Simulation summary

Cr2GaC (R3m) | MACE-MPA-0 (machine-learned potential) | modulus of rigidity (Hill average) 78.25 GPa | VRH-averaged elastic modulus E 204.4 GPa | C11 309.6 GPa | C12 102.8 GPa | C13 116.4 GPa | C33 291.1 GPa
As4Se4I3Br (Cm, No. 8) | MACE-MPA-0+D3(BJ) (machine-learned potential) | modulus of rigidity (Hill average) 9.90 GPa | VRH-averaged elastic modulus E 26.21 GPa | highest Γ-point phonon frequency of the simulation cell 250.7 cm^-1 | E_mix (ref. AsSeBr and AsSeI, both P21/m) 1.671 meV per atom | Poisson's ratio (Voigt–Reuss–Hill average) 0.324
Ga2Al2N3P (Cmm2, No. 35) | r2SCAN meta-GGA | modulus of rigidity (Hill average) 92.47 GPa | VRH-averaged elastic modulus E 232.0 GPa | Poisson's ratio (Voigt–Reuss–Hill average) 0.255 | calculated Vickers hardness (empirical relation) 13.96 GPa | longitudinal wave velocity of the polycrystalline aggregate 8.118 km s⁻¹
In2Ga3As3P2 (R3m, No. 160) | PET-OMat-S (machine-learned potential) | modulus of rigidity (Hill average) 33.69 GPa | VRH-averaged elastic modulus E 84.65 GPa | C11 106.0 GPa | C12 35.40 GPa | C13 29.03 GPa | C33 122.5 GPa
Al2GaPO7 (Cm, No. 8) | DFT (PBEsol) | modulus of rigidity (Hill average) 76.01 GPa | VRH-averaged elastic modulus E 198.8 GPa | highest Γ-point phonon frequency of the simulation cell 1152 cm^-1 | E_mix (ref. Al3PO7 and Ga3PO7, both R3m) 1.975 meV per atom | Poisson's ratio (Voigt–Reuss–Hill average) 0.308 | longitudinal wave velocity of the polycrystalline aggregate 8.450 km s⁻¹
InGa2P2Bi (Cm, No. 8) | PET-OMAD-S (machine-learned potential) | modulus of rigidity (Hill average) 28.84 GPa | VRH-averaged elastic modulus E 74.24 GPa | Poisson's ratio (Voigt–Reuss–Hill average) 0.287 | longitudinal wave velocity of the polycrystalline aggregate 4.077 km s⁻¹ | v_t (polycrystal) 2.229 km s⁻¹ | θ_D from elastic constants 253.0 K
Sc6AsP2S3 (C2/m, No. 12) | PET-MAD-S 1.6 (machine-learned potential) | modulus of rigidity (Hill average) 60.03 GPa | VRH-averaged elastic modulus E 146.9 GPa | highest Γ-point phonon frequency of the simulation cell 336.1 cm^-1 | E_mix (ref. Sc2AsS and Sc2PS, both R-3m) 1.132 meV per atom | Poisson's ratio (Voigt–Reuss–Hill average) 0.223 | longitudinal wave velocity of the polycrystalline aggregate 6.703 km s⁻¹
calcium ruthenium oxide CaRu2O6 (P-31m, No. 162) | r2SCAN meta-GGA | modulus of rigidity (Hill average) 45.50 GPa | VRH-averaged elastic modulus E 119.8 GPa | C11 242.5 GPa | C12 144.1 GPa | C13 65.38 GPa | C33 98.65 GPa
Sc6Se5S (P-62m, No. 189) | SevenNet-l3i5 (machine-learned potential) | modulus of rigidity (Hill average) 34.48 GPa | VRH-averaged elastic modulus E 90.77 GPa | highest Γ-point phonon frequency of the simulation cell 296.8 cm^-1 | E_mix (ref. ScS and ScSe, both P63/mmc) -4.042 meV per atom | Poisson's ratio (Voigt–Reuss–Hill average) 0.316 | longitudinal wave velocity of the polycrystalline aggregate 5.209 km s⁻¹
zirconium molybdenum silicide ZrMoSi (Fmmm, No. 69) | PET-OMAD-S (machine-learned potential) | modulus of rigidity (Hill average) 93.81 GPa | VRH-averaged elastic modulus E 236.8 GPa | Poisson's ratio (Voigt–Reuss–Hill average) 0.262 | longitudinal wave velocity of the polycrystalline aggregate 6.269 km s⁻¹ | v_t (polycrystal) 3.559 km s⁻¹ | θ_D from elastic constants 466.7 K
tin silicide SnSi5 (P3m1, No. 156) | PET-OMAD-S (machine-learned potential) | modulus of rigidity (Hill average) 37.98 GPa | VRH-averaged elastic modulus E 97.59 GPa | C11 132.4 GPa | C12 49.38 GPa | C13 42.80 GPa | C33 145.4 GPa
potassium mercury telluride K2HgTe (Fm-3m, No. 225) | PET-OMat-S+D3(BJ) (machine-learned potential) | modulus of rigidity (Hill average) 11.44 GPa | VRH-averaged elastic modulus E 28.13 GPa | C11 28.69 GPa | C12 11.68 GPa | C44 13.95 GPa | Poisson's ratio (Voigt–Reuss–Hill average) 0.230